transition state of the gas-phase protolysis Cu(P(CH3)3)Cp + HCOOH → Cu(P(CH3)3)(HCOO) + CpH, reaction path with spin multiplicity 1 by ωB97X-D3(BJ) → interatomic distance R(Cu-C) of the cleaving bond 2.22 angstrom, Mayer bond order (MBO) of the Cu–C bond being broken 0.70, interatomic distance R(H-O) of the cleaving bond 1.27 angstrom, Mayer bond order (MBO) of the H–O bond being broken 0.41, bond-forming Cu···O distance 2.05 angstrom, Mayer bond order of the developing copper–oxygen bond 0.34